DFT results

At the r2SCAN+rVV10 level, the reaction Si-C + H2S → Si-SH + H-C of one molecule with one Si-C bond in amorphous silicon oxycarbide with 9% C and no H (modelled as Si42C10O64) (mean over 3 typical bonds) (remark: barely checked against measurements; the glass is a bond-switching model; probably about 0.2 eV too low, to judge by coupled cluster on molecules; many such bonds gave no path) shows a ΔE‡ (relative to the separated gas molecule and glass) of 2.69 eV and an energy barrier relative to the most stable pre-reaction complex at the bond of 3.13 eV.

According to r2SCAN+rVV10, the reaction Hf-O + NH3 → Hf-NH2 + H-O of one molecule with one Hf-O bond in HfAl2O5 in the amorphous state (single 3.89 Å bond chosen for low ETS, 6 O around the attacked Hf, 1 Al and 2 Hf around the leaving O, whose other bonds make 64°, 67° and 134° with this one) (remark: barely checked against measurements; a learned potential made the glass; other bonds change too; probably about 0.2 eV too low, to judge by coupled cluster on molecules; the search is unsure in glasses with a metal; the attacked bond doesn't fully break; a higher saddle may lie on the way; counted from a lower form of the glass) has a ΔE‡ (relative to the separated gas molecule and glass) of -0.13 eV.

At the rev-vdW-DF2//r2SCAN+rVV10 level, the etch step (*O)2SiF2 + HCl(g) + NH3(g) → (*O)SiClF2 + *OH + NH3(g) (HCl breaking the Si-O back bond, with NH3 as the proton's relay; once the site has reacted with 1 HF) on amorphous SiO2 with a surface OH density of 4.1 nm⁻² (Si site with initial bond lengths Si-F 1.57, 1.58 Å and Si-O 1.60, 1.61 Å, breaking the 1.61 Å bond, 1.45 nm² cell) (remark: r2SCAN+rVV10 missed its lab check on barriers; a higher saddle may lie on the way; one patch of a glass that a learned potential made; one site of one small amorphous model; the saddle covers only a later part of the step; the surface is metastable, as it has a lower form) shows an ETS (relative to separated reactants) of -0.68 eV.

According to rev-vdW-DF2 on r2SCAN+rVV10 geometries, the reaction Sn-O + H2O → Sn-OH + H-O of one molecule with one Sn-O bond in SnO2 in the amorphous state (one bond chosen as representative, 2.05 Å long, coordination 6 O at the attacked Sn and 3 Sn at the leaving O, angles to the bond at that O 102° and 130°) (remark: barely checked against measurements; a learned potential made the glass; other bonds change too; probably about 0.2 eV too low, to judge by coupled cluster on molecules; the search is unsure in glasses with a metal; the attacked bond doesn't fully break; includes a lasting rearrangement of the glass) has a ΔE‡ (relative to the separated gas molecule and glass) of 1.85 eV.

At the r2SCAN+rVV10 level, the reaction Si-H + HBr → Si-Br + H2 of one molecule with one Si-H bond in hydrogenated silicon-rich silicon nitride (SRN, a-SiN:H, H atomic fraction 13%) represented by Si52N56H16 (at one 1.5 Å bond picked for a low transition state and for a low product, with the attacked Si bonded to 1 H, 2 N and 1 Si, and the leaving H to 1 Si) (remark: barely checked against measurements; the glass is a bond-switching model; probably about 0.2 eV too low, to judge by coupled cluster on molecules) shows a ΔE‡ (relative to the separated gas molecule and glass) of -0.03 eV and an energy barrier relative to the most stable pre-reaction complex at the bond of 0.30 eV.

According to rev-vdW-DF2 on r2SCAN+rVV10 geometries, the reaction Si-O + H2 → Si-H + H-O of one molecule with one Si-O bond in amorphous MgSiO3 (at one 1.73 Å bond picked as typical, with the attacked Si bonded to 4 O, and the leaving O to 2 Si and 1 Mg at angles of 94° and 158° to the bond) (remark: barely checked against measurements; a learned potential made the glass; other bonds change too; probably about 0.2 eV too low, to judge by coupled cluster on molecules; the search is unsure in glasses with a metal; a higher saddle may lie on the way) has a ΔE‡ (relative to the separated gas molecule and glass) of 2.72 eV and an energy barrier relative to the most stable pre-reaction complex at the bond of 1.55 eV.

At the r2SCAN+rVV10 level, the reaction C-C + HBr → C-Br + H-C of one molecule with one C-C bond in a-C:H with 36 at.% H (modeled as C96H54) (at one 1.58 Å bond picked for a low transition state, with the attacked C bonded to 1 H and 2 C, and the leaving C to 4 C at angles of 91°, 113° and 133° to the bond) (remark: barely checked against measurements; the glass is a bond-switching model; probably about 0.2 eV too low, to judge by coupled cluster on molecules; the highest of 2 saddles) shows a ΔE‡ (relative to the separated gas molecule and glass) of 0.23 eV and an energy barrier relative to the most stable pre-reaction complex at the bond of 0.75 eV.

At the r2SCAN+rVV10 level, the reaction Se-Se + H2 → Se-H + H-Se of one molecule with one Se-Se bond in As2Se3 in the amorphous state (averaged over 3 representative bonds) (remark: barely checked against measurements; a learned potential made the glass; probably about 0.2 eV too low, to judge by coupled cluster on molecules; many such bonds gave no path) shows a ΔE‡ (relative to the separated gas molecule and glass) of 1.61 eV and an energy barrier relative to the most stable pre-reaction complex at the bond of 1.23 eV.

At the r2SCAN+rVV10 level, the reaction Ge-Se + HF → Ge-F + H-Se of one molecule with one Ge-Se bond in GeSe in the amorphous state (for a representative 2.4 Å Ge–Se bond, attacked Ge coordinated by 2 Se and 2 Ge, leaving Se by 2 Ge, Ge–Se–Ge angle 96°) (remark: barely checked against measurements; a learned potential made the glass; probably about 0.2 eV too low, to judge by coupled cluster on molecules; the attacked bond doesn't fully break) shows a ΔE‡ (relative to the separated gas molecule and glass) of 1.04 eV and an energy barrier relative to the most stable pre-reaction complex at the bond of 1.42 eV.

According to PBE0-D3(BJ) on r2SCAN+rVV10 geometries, the reaction Si-H + HCl → Si-Cl + H2 of one molecule with one Si-H bond in a-Si:H with 10 at.% H (H12Si108 model) (attack on Si at one representative 1.5 Å bond, its nearest-neighbour distances being 1.50 Å to H and 2.33, 2.35 and 2.48 Å to Si, with the outgoing H attached to 1 Si) (remark: barely checked against measurements; a learned potential made the glass; some cells of the glass have a lower form; probably about 0.2 eV too low, to judge by coupled cluster on molecules) has a ΔE‡ (relative to the separated gas molecule and glass) of 0.93 eV.